Computed values

r2SCAN run on Ag2ZnGeS2Te2 in Fmm2 (remark: without LO-TO splitting) finished: highest zone-center phonon frequency = 311 cm-1
PBEsol run on In₂Al₃As₃P₂ in R3m (remark: without LO-TO splitting) finished: highest zone-center phonon frequency = 441 cm-1
HISS run on CdSnSe in P3m1 (remark: without LO-TO splitting) finished: highest zone-center phonon frequency = 141 cm-1
PBEsol run on SrCa₂F₆ in P-31m, -0.8% biaxial strain parallel to (0001) (remark: without LO-TO splitting) finished: highest zone-center phonon frequency = 391 cm-1
r2SCAN+D3(BJ)-ATM run on AlHfTaO₆ in P4₂nm (remark: without LO-TO splitting) finished: highest zone-center phonon frequency = 856 cm-1
r2SCAN run on GdIr₂Ga₂ in I4/mmm (remark: without LO-TO splitting) finished: highest zone-center phonon frequency = 260 cm-1
r2SCAN run on L12 NbRu₃, uniaxial strain ε = -1% along [001] (remark: without LO-TO splitting) finished: highest zone-center phonon frequency = 204 cm-1
PBEsol run on PtNi₅ in Cmmm (remark: without LO-TO splitting) finished: highest zone-center phonon frequency = 277 cm-1